{"formula": "gas-phase reaction SnH3F → SnH2 + HF", "xc": "r2SCAN-D4//PBE0-D3(BJ)", "remark": "not checked against measurements", "activation enthalpy at 298 K (one step) [kJ/mol]": 195.0}
{"formula": "gaseous Rh(O2CH)2", "case": "name: bis(formato)rhodium", "xc": "r2SCAN-D4//ωB97X-D3(BJ)", "remark": "not checked against measurements; a ground state's spin is unsure", "adiabatic ionization energy [eV]": 9.00}
{"formula": "the reaction TaNCl4* → TaCl4* + N* on N-terminated ε-TaN(10-11)", "xc": "RPBE//rev-vdW-DF2", "remark": "this method puts whole depositions too far uphill", "reaction energy (each species adsorbed separately) [eV]": -0.62}
{"formula": "Br/Ag(100) with 3.0 Br atoms nm⁻² adsorbed on the originally clean surface", "case": "reaction 1/2 Br2(g) → Br(surface), A = 1.33 nm² per surface cell", "xc": "r2SCAN+rVV10", "remark": "this method missed its lab check", "mean reaction energy (from zero up to this coverage) [eV]": -2.11, "mean reaction energy (from 0.8 per nm² up to this coverage) [eV]": -2.12}
{"formula": "monoclinic hafnium oxide", "sg": "P2₁/c", "case": "B replacing O, Wyckoff 4e, first shell of 3 Hf + 1 O, mean neighbour distance 2.19 Å, atoms exchanged with the pure elements", "xc": "r2SCAN with HSE06 band edges", "remark": "an unsure finite-size correction; not checked against measurements", "formation energy with Fermi level in mid gap [eV]": 6.12, "most stable charge with Fermi level in mid gap [e]": 5}
{"formula": "SiMe3Cl adsorbed on fluorinated bixbyite Y2O3(111), with 3.1 bridging F per nm²", "case": "coverage 0.52 per nm², reacted: split into SiC3H9 (on O) and Cl (on Y), 1 Si-Cl bond opened", "xc": "RPBE-D3//r2SCAN+rVV10", "remark": "not checked against measurements; other products may be lower", "reactive adsorption energy from the gas (negative if exothermic) [eV]": -1.56}
{"formula": "CoLaGe₃", "sg": "I4mm", "case": "r²SCAN geometry", "xc": "PBEsol + Boltzmann transport with a constant mean free path", "remark": "the same calculation in r2SCAN missed its lab check", "apparent carrier density from the size of the mean Hall coefficient at 295 K [×10²² cm⁻³]": 4.79, "Hall mobility at 295 K per nm of mean free path [cm²/(V s)]": 0.635}
{"formula": "clean C54-TiSi₂(001) slab", "case": "N atom (bonded to O, and to 2 Si and Ti of the surface) of intact adsorbed NO, coverage = 0.64/nm2", "xc": "PBEsol ΔSCF on r2SCAN+rVV10 geometries", "remark": "not checked against measurements; the thin slab distorts; the surface is metastable, as it has a lower form; at best metastable, as a reacted form is lower", "core-level N 1s binding-energy shift (relative to N bonded to 3 H in gaseous NH3, after adding the adsorbate-free surface's work function) [eV]": -2.80}
{"formula": "Al substituting for Hf in a stack of monoclinic HfO₂(010) sandwiched between Mo(110) electrodes with 5.6 extra O atoms/nm²", "case": "in m-HfO₂, 3.3 Å from the outermost atomic plane of the electrode at interface 1, coordinated by 7 O, 9.4×10¹³ cm⁻²", "xc": "HSE06", "remark": "one site in one model; includes another atom's leaving its site; only its sign was checked against measurements", "shift of the electron barrier (positive if the effective work function rises) [eV]": 0.05}
{"formula": "clean Mo(110)", "case": "reaction MoO2Cl2 → MoO2Cl2* (between the inhibitors) at a full inhibitor layer of pivalic acid (bound by tBuCOOH → C5H9O* + O* + ½ H2; 2.6 per nm²), cell footprint 1.54 nm², gas pressure set to 10 Pa", "xc": "transition-state theory on optB88-vdW//r2SCAN+rVV10", "remark": "not checked against measurements; from a constrained structure, not a true saddle; the inhibitors move aside, over an unknown barrier; the top may be a constrained point on the way into the layer; with estimated vibrations", "log10 of the net rate per site in s⁻¹, ignoring competing reactions (250 °C)": -0.6, "log10 of the net rate per site in s⁻¹, ignoring competing reactions (400 °C)": -0.7, "log10 of the net rate per site in s⁻¹, ignoring competing reactions (550 °C)": -2.4}
{"formula": "reaction RuO(dmbd)* → RuO* + dmbd* on Ru(0001)", "case": "dmbd: 2,3-dimethylbutadiene", "xc": "harmonic transition-state theory on RPBE//rev-vdW-DF2", "remark": "the barrier may be too low, as DFT didn't follow the whole path; DFT didn't follow the whole path; an earlier saddle may be higher", "log10 of the forward rate constant in s⁻¹ (200 °C)": -2.8, "log10 of the forward rate constant in s⁻¹ (300 °C)": -0.3, "log10 of the forward rate constant in s⁻¹ (400 °C)": 1.4, "log10 of the backward rate constant in s⁻¹ (300 °C, per site at unit coverages)": 0.0}
{"formula": "AsGaIn≡As• near Al₂O₃ on As-terminated In₀.₅Ga₀.₅As(001)", "case": "1.3 Å into the In0.5Ga0.5As from interface 1, the upper As-terminated (001) face of In0.5Ga0.5As against Al2O3, total charge 0, reaction: As• + HF → As-F + H", "xc": "r2SCAN+rVV10", "remark": "one path at one site in one model; the released atom ends up bonded, not free; an end point may not be fully relaxed; may include a change elsewhere in the stack; more than one step, with one saddle converged; the path dips below its start; not checked against measurements", "forward barrier [eV]": 1.24}
{"formula": "ZB indium phosphide", "case": "diffusion of P-site N via P vacancies, path: the lowest for long-range travel, charge +1", "xc": "r2SCAN", "remark": "a rival form or path lies close; this method missed its lab check", "migration volume (positive if pressure raises the barrier) [Å³]": 10.0, "slope of the migration barrier with tensile biaxial strain in the (001) plane (minimum over orientations) [meV/%]": -57, "slope of the migration barrier with tensile biaxial strain in the (001) plane (maximum over orientations) [meV/%]": -3, "slope of the migration barrier with tensile strain under uniaxial stress along [110] (minimum over orientations) [meV/%]": -103, "slope of the migration barrier with tensile strain under uniaxial stress along [110] (maximum over orientations) [meV/%]": 47}
{"formula": "atomic F adsorbed on Al-terminated RuAl(100) precovered with 9.3 Al per nm²", "case": "1.07 nm² cell", "xc": "rev-vdW-DF2", "remark": "this method missed its lab check on clean surfaces", "adsorption energy (negative if bound) [eV]": -5.52, "change in adsorption energy from the clean surface (positive if weaker) [eV]": 0.41}
{"formula": "interstitial molybdenum impurity in amorphous hydrogenated silicon-rich nitride (SiN:H, 13% H)", "case": "mean over the most stable site of each cell", "xc": "HSE06 on r2SCAN geometries", "remark": "not checked against measurements; the glass is a bond-switching model; charge or spin leaves the guest in some cells; inside a band", "transition level above valence band (+4/+3) [eV]": -1.21, "transition level above valence band (+3/+2) [eV]": -0.16}
{"formula": "amorphous SiO₂ slab bearing 4.1 OH per square nanometer of surface", "case": "band of the antisymmetric C-H stretch of CH3 bonded to O (4 modes per cell) at the reacting site after the step O-H* + SiPh(OMe)3 → O-SiPh(OMe)2* + MeOH, A_cell = 1.5 nm²", "xc": "r2SCAN+rVV10", "remark": "such values missed their lab check in r2SCAN+rVV10; one small patch, and a learned potential made the glass; the product may have lower forms", "harmonic wavenumber (intensity-weighted mean) [cm-1]": 3093, "anharmonic wavenumber (Morse estimate) [cm-1]": 2962, "harmonic wavenumber with D in place of H [cm-1]": 2295}
{"formula": "gadolinium-doped Hf₀.₅Zr₀.₅O₂ in the polar Pca2_1 phase, Gd on 6.25% of cation sites with compensating V_O on 1.56% of O sites", "case": "(001) thin film, -3% epitaxial strain, one Hf₁₅Zr₁₅Gd₂O₆₃ SQS supercell, lowest unconstrained path found for ferroelectric switching of 32 f.u.", "xc": "HSE06 on r2SCAN+rVV10 geometries", "remark": "not checked against measurements; the path passes a structure below both polar states", "switching barrier [meV per formula unit]": 25.0}
{"formula": "CH₃CH(CH₃)NC(CH₂)NCH(CH₃)CH₃ on Si-terminated NiSi₂(111)", "xc": "optB88-vdW//rev-vdW-DF2", "remark": "the same calculation in rev-vdW-DF2 missed its lab check", "formation energy (against CH4(g), NH3(g) and H2(g)) [eV]": 5.53}
{"formula": "wurtzite-structure GaN with 8.33% of its cation sites occupied by La", "case": "(0001)-oriented film at +3% biaxial strain, single Ga₄₄La₄N₄₈ special quasirandom structure", "xc": "r2SCAN", "remark": "not checked against measurements", "longitudinal sound speed along c at open circuit [km/s]": 7.22}
{"formula": "second transition state in the aqueous cleavage of the Sn-O bond of Sn(OH)3-OZn(OH)(H2O)2 (a cluster model of an oxide of In, Ga, Zn or Sn, such as IGZO or ITO) by HF", "case": "3 further explicit waters, etchant at 1 mol/L, a path on which the metal first binds the new group; at this point: 2 H transfers", "xc": "ωB97M-V/SMD//B3LYP-D4", "Sn-O Wiberg bond order (bond to the leaving group)": 0.27, "intrinsic atomic orbital charge on the central Sn [e]": 1.97, "intrinsic atomic orbital charge on the leaving O [e]": -0.85}
{"formula": "silicon-I", "case": "Ge–vacancy pair (V_Si–Ge_Si), net magnetization 1 μB (q = -1), 0 μB (q = -2), metastable geometry for q = -1", "xc": "r2SCAN", "remark": "one charge would lose its carrier to a band; such values missed their lab check", "relaxation energy (charge -1, from the geometry of charge -2) [eV]": 0.19, "relaxation energy (charge -2, from the geometry of charge -1) [eV]": 0.28}
{"formula": "gas-phase reaction HCOOH → COOH + H", "xc": "a collision-limit estimate on ωB97M-V//PBE0-D3(BJ) with Lindemann falloff", "remark": "not checked against measurements", "log10 of an upper bound on the rate constant in s⁻¹ (300 °C, in 100 Pa of N2)": -23.6}
{"formula": "monoclinic P21/c Hf₀.₅Zr₀.₅O₂ (001) film sandwiched between short-circuited Mo(110) electrodes", "case": "8 cation planes thick, ordered alloy, clamped to the polar phase's lattice, twofold axis a along the polar phase's long axis, bcc Mo strained to fit the film, abrupt single-domain model", "xc": "PBEsol with a finer k-mesh on r2SCAN+rVV10 geometries", "remark": "the same calculation in HSE06 missed its lab check", "electron barrier (mean of both interfaces) [eV]": 0.83, "hole barrier (mean of both interfaces) [eV]": 2.95}
{"formula": "gas-phase reaction Si(NMe2)2 → Si(NMe2) + NMe2", "xc": "PBE0-D3(BJ)", "Si-N distance to the leaving ligand in the reactant [Å]": 1.730, "total Wiberg-Mayer bond order to the leaving ligand": 1.05, "relaxed force constant of the bond that breaks [N/m]": 393, "Bader charge on the leaving ligand in the reactant [e]": -0.76, "electronic dissociation energy to unrelaxed fragments [kJ/mol]": 352}
{"formula": "lanthanum-doped Hf₀.₅Zr₀.₅O₂ in the polar Pca2_1 phase, La on 6.25% of cation sites with compensating V_O on 1.56% of O sites", "case": "unstressed, disorder represented by a single Hf₁₅Zr₁₅La₂O₆₃ quasirandom cell", "xc": "r2SCAN+rVV10", "effective coordination number of O": 3.3, "mean bond length of O [Å]": 2.141}
{"formula": "beta-gallium oxide", "case": "Ga monovacancy, charge +2, spin 3/2, on the Ga site with 4 O at a mean 1.84 Å, about C1 symmetry, nucleus: O with 3 Ga at 1.87 to 2.01 Å, 4.83 Å from the atom with the most spin, mean of 2 alike", "xc": "r2SCAN on HSE06 geometries", "remark": "a lower, rearranged state exists; the state is in doubt; the ground state is unsure", "quadrupole coupling eQVzz/h of ¹⁷O [MHz]": -4.85, "net spin on the atom (in its Voronoi cell) [electrons]": 0.460}
{"formula": "oxygen-deficient tetragonal ZrO₂ (P42/nmc), 3.12% of O sites vacant with no charge compensation", "case": "Zr₃₂O₆₂ cell, energetically most favorable orientation of this phase when held to the polar phase's (001) plane at 0% equibiaxial strain", "xc": "PBEsol", "remark": "not checked against measurements", "mean optical permittivity": 6.10}
{"formula": "surface reaction Sc(C₂H₅)Br₂(ads) + H(ads) → ScBr₂(ads) + C₂H₆(ads) on Al/Sc-terminated Al₃Sc(111)", "xc": "r2SCAN+rVV10//rev-vdW-DF2", "remark": "this method puts whole depositions too far uphill", "reaction energy (each species adsorbed separately) [eV]": 0.06}
{"formula": "polar orthorhombic ZrO₂ (space group Pca2_1) with 12.5% of the cations replaced by Al and 12.5% by Nb", "case": "unstressed, disorder represented by a single Zr₂₄Al₄Nb₄O₆₄ quasirandom cell", "xc": "r2SCAN+rVV10", "remark": "not checked against measurements", "lattice constant a [Å]": 5.309, "lattice constant b [Å]": 4.976, "lattice constant c [Å]": 5.041}
{"formula": "V(NH₂)⁺ + O + 2e⁻ channel in electron ionization of gaseous VO(NH₂)", "xc": "ωB97M-V//ωB97X-D3(BJ)", "remark": "not checked against measurements; unsure, as CCSD(T) disagrees", "thermochemical threshold energy at 0 K [eV]": 12.64}
{"formula": "fcc Cu(001) / Ni-terminated CsCl-type NiAl(001) junction", "case": "bottom-to-top order, 5:4 surface-cell match, maximum strain 0.7%, 27° twist between close-packed rows of successive crystals", "xc": "PBEsol + Landauer transport", "remark": "the same calculation in r2SCAN missed its lab check on sharp joins of pure metals; an idealized interface", "specific resistance [fΩ m²]": 0.684, "mean electron reflection probability (incident from the lower Cu) [%]": 44.7, "mean electron reflection probability (incident from the upper NiAl) [%]": 38.8, "Landauer conductance per area [×10¹⁵ S/m²]": 0.6106}
{"formula": "the reaction CH3NH* → CH2NH* + H* on Sc/Si-terminated ScSi(010) (axes c < a < b)", "xc": "harmonic transition-state theory on RPBE//rev-vdW-DF2", "log10 of the forward rate constant in s⁻¹ (200 °C)": -0.7, "log10 of the forward rate constant in s⁻¹ (300 °C)": 1.6, "log10 of the forward rate constant in s⁻¹ (400 °C)": 3.3, "log10 of the backward rate constant in s⁻¹ (300 °C, per site at unit coverages)": 6.5}